Computed values

Q: What does r2SCAN give for Al1 B4 Fe5 (space group Pmmm)?
A: The maximum local moment m_max is 2.86 μ_B, the net magnetization is 1.30 T, the absolute DOS spin polarization at EF is 8 % and the E(lowest non-FM order) − E(FM) is 26 meV per magnetic atom.

Task: estimate the r2SCAN+U result for Co5 Ni10 O16 (space group C2).
Answer: shear modulus 72 GPa and E-modulus 193 GPa